First-principles data

Compound, Symmetry, Functional, Unscreened Drude ħω_p [eV], Unscreened plasma energy (minimum over polarisation directions) [eV], Energy of the lowest plasmon mode [eV], Opaque-surface solar absorptance α_sol [%], Luminous transmittance of a 10 nm thick film [%], Spectral width of the indefinite-permittivity range [eV]
Hf2IrZn, P2_1/m, DFT-r2SCAN, 3.20, 2.55, 15.62, 46, 25, 0.00